* NbSiC (P4/nmm): GGA-PBEsol product of resistivity and electron mean free path along the c direction 4.062 10⁻¹⁶ Ω m²
* LaPt$_2$CuSi$_2$ (P$\bar{3}$m1), on the lattice of LaPt2PdSi2: r²SCAN product of resistivity and electron mean free path along the c direction 21.36 10⁻¹⁶ Ω m²
* BaCuSnGe2 (I4mm): r²SCAN product of resistivity and electron mean free path along the c direction 65.59 10⁻¹⁶ Ω m²
* LaCuP (I4$_1$md): r²SCAN product of resistivity and electron mean free path along the c direction 22.53 10⁻¹⁶ Ω m²
* Ca$_2$MgSi$_3$ (R$\bar{3}$m): r²SCAN product of resistivity and electron mean free path along the c direction 63.85 10⁻¹⁶ Ω m²
* HfMo$_2$CN$_2$ (I4mm): r²SCAN product of resistivity and electron mean free path along the c direction 137.4 10⁻¹⁶ Ω m²
* MgLa$_4$Zn (P4/mmm): GGA-PBEsol product of resistivity and electron mean free path along the c direction 19.83 10⁻¹⁶ Ω m²
* SrCaPt$_2$Ga$_2$ (P$\bar{3}$m1), on the lattice of SrYPt2Ga2: GGA-PBEsol product of resistivity and electron mean free path along the c direction 29.80 10⁻¹⁶ Ω m²
* Lu3Sb2S (P-3m1), on the lattice of Sc3Sb2S: GGA-PBEsol product of resistivity and electron mean free path along the c direction 39.43 10⁻¹⁶ Ω m²
* HfZrCu (P4/mmm), on the lattice of HfTiCu: GGA-PBEsol product of resistivity and electron mean free path along the c direction 19.21 10⁻¹⁶ Ω m²
* Pd$_2$Ge (P4/nmm): r²SCAN product of resistivity and electron mean free path along the c direction 46.42 10⁻¹⁶ Ω m², total energy with respect to the P$\bar{6}$2m structure 47.93 meV per atom
* BaIr$_2$Si$_2$ (I4/mmm): r²SCAN product of resistivity and electron mean free path along the c direction 22.22 10⁻¹⁶ Ω m²